DFT results

Formula, Space group, Case, Method, Result
olivine-type LiMnAsO4, -, -, Boltzmann equation in r2SCAN+U, r2SCAN+U BTE mode-averaged phonon linewidth normalized by frequency at 300 K 9.01 %
spinel Mn2TiO4, Fd-3m, "temperature: 300, grain: 50", Boltzmann equation in r2SCAN+U, "r2SCAN+U BTE mode-averaged phonon linewidth normalized by frequency at 300 K 2.44 %; coherence fraction κC/κL at 300 K (r2SCAN+U, BTE) 5.22 %"
orthorhombic LaMoO3, Pnma, temperature: 300, Boltzmann equation in r2SCAN+U, "r2SCAN+U BTE mode-averaged phonon linewidth normalized by frequency at 300 K 2.19 %; coherence fraction κC/κL at 300 K (r2SCAN+U, BTE) 7.11 %"
cubic CaCu3Ti4O12, Im-3, -, Boltzmann equation in r2SCAN+U, r2SCAN+U BTE mode-averaged phonon linewidth normalized by frequency at 300 K 2.48 %
MnVO4, Pnma, temperature: 300, Boltzmann equation in r2SCAN+U, "r2SCAN+U BTE mode-averaged phonon linewidth normalized by frequency at 300 K 2.21 %; coherence fraction κC/κL at 300 K (r2SCAN+U, BTE) 8.82 %"
monoclinic ZnCrP2O7, P21/c, "temperature: 300, grain: 50", Boltzmann equation in r2SCAN+U, "r2SCAN+U BTE mode-averaged phonon linewidth normalized by frequency at 300 K 2.90 %; coherence fraction κC/κL at 300 K (r2SCAN+U, BTE) 27.00 %"
orthorhombic NiSO4, Cmcm, temperature: 300, Boltzmann equation in r2SCAN+U, "r2SCAN+U BTE mode-averaged phonon linewidth normalized by frequency at 300 K 1.22 %; coherence fraction κC/κL at 300 K (r2SCAN+U, BTE) 2.08 %"
Ca4Ag2O7, P21/c, -, Boltzmann equation in r2SCAN+U, r2SCAN+U BTE mode-averaged phonon linewidth normalized by frequency at 300 K 21.61 %
NiAsO3, P-31m, "temperature: 300, grain: 50", Boltzmann equation in r2SCAN+U, "r2SCAN+U BTE mode-averaged phonon linewidth normalized by frequency at 300 K 1.36 %; coherence fraction κC/κL at 300 K (r2SCAN+U, BTE) 1.26 %"